{"compound": "defect chalcopyrite zinc gallium selenide", "space_group": "I-4", "method": "r2SCAN's harmonic phonons, and in part a learned potential's expansion of a structure that it relaxed and DFT didn't", "zero-point correction to E_g calculated with r2SCAN phonons [meV]": -88, "band gap renormalization at 300 K relative to the static lattice (r2SCAN phonons) [meV]": -230, "temperature coefficient of the bandgap dE_g/dT around 300 K using r2SCAN phonons [meV/K]": -0.642}
{"compound": "zircon (ZrSiO4)", "method": "r2SCAN's harmonic phonons, and in part a learned potential's expansion of a structure that it relaxed and DFT didn't", "zero-point correction to E_g calculated with r2SCAN phonons [meV]": -665, "band gap renormalization at 300 K relative to the static lattice (r2SCAN phonons) [meV]": -746, "temperature coefficient of the bandgap dE_g/dT around 300 K using r2SCAN phonons [meV/K]": -0.595}
{"compound": "MgAs2", "space_group": "I4122", "method": "r2SCAN's harmonic phonons, and in part a learned potential's expansion of a structure that it relaxed and DFT didn't", "zero-point correction to E_g calculated with r2SCAN phonons [meV]": -62, "band gap renormalization at 300 K relative to the static lattice (r2SCAN phonons) [meV]": -139, "temperature coefficient of the bandgap dE_g/dT around 300 K using r2SCAN phonons [meV/K]": -0.375}
{"compound": "orthorhombic calcium hafnate", "method": "r2SCAN's harmonic phonons, and in part a learned potential's expansion of a structure that it relaxed and DFT didn't", "zero-point correction to E_g calculated with r2SCAN phonons [meV]": -479, "band gap renormalization at 300 K relative to the static lattice (r2SCAN phonons) [meV]": -569, "temperature coefficient of the bandgap dE_g/dT around 300 K using r2SCAN phonons [meV/K]": -0.590}